Computed values

## amorphous In-Ga-Zn-O (In:Ga:Zn = 1:2:1), 36 Ga atoms, pristine, quenched model 1
r2SCAN meta-GGA results
remark: such values missed their lab check; a learned potential made the glass
mean size of the quadrupole coupling C_Q of ⁷¹Ga (over all): 17.1 MHz
mean size of the quadrupole coupling C_Q of ⁷¹Ga (over the 18 bonded to 4 O): 18.9 MHz
mean size of the quadrupole coupling C_Q of ⁷¹Ga (over the 17 bonded to 5 O): 14.9 MHz

## amorphous In-Ga oxide (In:Ga = 1:5), 60 Ga atoms, defect-free, quenched sample 2
HSE06 on r2SCAN geometries results
remark: such values missed their lab check; a learned potential made the glass
mean size of the quadrupole coupling C_Q of ⁷¹Ga (over all): 16.7 MHz
mean size of the quadrupole coupling C_Q of ⁷¹Ga (over the 34 bonded to 4 O): 16.4 MHz
mean size of the quadrupole coupling C_Q of ⁷¹Ga (over the 20 bonded to 5 O): 18.5 MHz
mean size of the quadrupole coupling C_Q of ⁷¹Ga (over the 6 bonded to 6 O): 12.2 MHz

## amorphous InGaZnO4 (cooled at 3 K/ps), 24 Ga atoms, defect-free, quenched sample 2
r2SCAN meta-GGA results
remark: such values missed their lab check; a learned potential made the glass
mean size of the quadrupole coupling C_Q of ⁷¹Ga (over all): 17.6 MHz
mean size of the quadrupole coupling C_Q of ⁷¹Ga (over the 21 bonded to 4 O): 17.2 MHz
mean size of the quadrupole coupling C_Q of ⁷¹Ga (over the 3 bonded to 5 O): 20.1 MHz

## amorphous In-Ga-O with In:Ga = 3:1, 18 Ga atoms, pristine, quenched model 1
r2SCAN meta-GGA results
remark: such values missed their lab check; a learned potential made the glass
mean size of the quadrupole coupling C_Q of ⁷¹Ga (over all): 17.5 MHz
mean size of the quadrupole coupling C_Q of ⁷¹Ga (over the 8 bonded to 4 O): 20.5 MHz
mean size of the quadrupole coupling C_Q of ⁷¹Ga (over the 10 bonded to 5 O): 15.1 MHz

## amorphous In-Ga-Zn oxide (In:Ga:Zn = 5:1:3), 8 Ga atoms, defect-free, quenched sample 3
r2SCAN meta-GGA results
remark: such values missed their lab check; a learned potential made the glass
mean size of the quadrupole coupling C_Q of ⁷¹Ga (over all): 14.3 MHz
mean size of the quadrupole coupling C_Q of ⁷¹Ga (over the 4 bonded to 4 O): 12.1 MHz
mean size of the quadrupole coupling C_Q of ⁷¹Ga (over the 4 bonded to 5 O): 16.4 MHz

## amorphous In-Ga-O with In:Ga = 1:2, 48 Ga atoms, pristine, quenched model 2
HSE06 on r2SCAN geometries results
remark: such values missed their lab check; a learned potential made the glass
mean size of the quadrupole coupling C_Q of ⁷¹Ga (over all): 17.4 MHz
mean size of the quadrupole coupling C_Q of ⁷¹Ga (over the 29 bonded to 4 O): 17.6 MHz
mean size of the quadrupole coupling C_Q of ⁷¹Ga (over the 14 bonded to 5 O): 15.0 MHz
mean size of the quadrupole coupling C_Q of ⁷¹Ga (over the 5 bonded to 6 O): 22.8 MHz

## amorphous In-Ga-Zn-O (In:Ga:Zn = 1:1:2), 18 Ga atoms, pristine, quenched model 5
r2SCAN with semicore states results
remark: such values missed their lab check; a learned potential made the glass
mean size of the quadrupole coupling C_Q of ⁷¹Ga (over all): 14.6 MHz
mean size of the quadrupole coupling C_Q of ⁷¹Ga (over the 17 bonded to 4 O): 14.2 MHz

## amorphous In-Ga-Zn-O (In:Ga:Zn = 4:1:1), 12 Ga atoms, pristine, quenched model 2
HSE06 on r2SCAN geometries results
remark: such values missed their lab check; a learned potential made the glass
mean size of the quadrupole coupling C_Q of ⁷¹Ga (over all): 16.8 MHz
mean size of the quadrupole coupling C_Q of ⁷¹Ga (over the 7 bonded to 4 O): 17.8 MHz
mean size of the quadrupole coupling C_Q of ⁷¹Ga (over the 5 bonded to 5 O): 15.3 MHz